compound, symmetry, theory, remark, direction-averaged hole mass mh (harmonic mean) [m₀]
LaSbO4 (lanthanum orthoantimonate), I41/a, r2SCAN meta-GGA, doubtful, 4.017
ordered Rb0.2Cs0.6K0.2F, Cm, HSE06 hybrid DFT, doubtful, 4.654
Na2Sn2O5, C2/m, DFT (PBEsol), doubtful, 3.211
Te2O2I7F, P1, rVV10, doubtful, 0.942